Computed values

Formula & Symmetry & Functional & Magnetic moment [μB per atom] \\
\hline
Zr₆Co₂₃ & Fm3̄m, no. 225 & DFT (r2SCAN) & 1.15 \\
CeHf3O8 & P-1 & DFT (r2SCAN) & 0.00 \\
Sn₄Se₃S & Pmn2₁, no. 31 & r²SCAN+rVV10 & 0.00 \\
KGdTe₂ & R3̄m, no. 166 & DFT (r2SCAN) & 0.00 \\